Calculated properties

At the DFT-PBEsol level, a Pt_Li center in rubidium lithium selenide RbLiSe (P4/nmm) (on 1 of 8 sublattice sites) shows a net spin moment of the cell of 1 μB and a largest spin moment on one atom of 0.432 μB. At the MACE-MPA-0+D3(BJ) (machine-learned potential) level, a sheet of BiSbTe3 (R3m) (1 layer) shows a cleavage energy of 0.51 J/m². According to DFT-r2SCAN, a neutral Ga_As center (site 2 of 4) in ordered GaAs0.8Sb0.2 (Cm) (30-atom cell, μi = μi(pure element)) (remark: doubtful) has a defect formation energy of 1.95 eV. According to DFT (LDA), a (11-20) slab of calcium beryllium arsenide CaBe2As2 (P-3m1) (slab thickness = 5.7 Å) has a mean distance to the nearest neighbour of 2.337 Å, a distance between the film's outermost nuclei of 4.000 Å and a shortest distance between two atoms of 2.168 Å. According to DFT-r2SCAN, a (11-20) slab of alpha-LiAlO2 (R-3m) (slab thickness = 11.2 Å) has an electron affinity of 1.79 eV. According to DFT-PBE, a (110) slab of Mn-Ni-Ag compound Mn2NiAg (P4/mmm) (slab thickness = 8.1 Å) has a mean distance to the nearest neighbour of 2.547 Å, a distance between the film's outermost nuclei of 6.186 Å and a shortest distance between two atoms of 2.390 Å. According to DFT-PBEsol, a neutral F interstitial in hexagonal WSi2 (P6222) (27-atom cell) (remark: doubtful: the cell isn't fully relaxed) has a theoretical gap between filled and empty levels of 0.000 eV. At the DFT-HSE06 level, ordered GaSe0.5S0.5 (P-6m2) shows a theoretical widest gap near the Fermi level of 2.098 eV and a theoretical gap between filled and empty levels of 2.098 eV.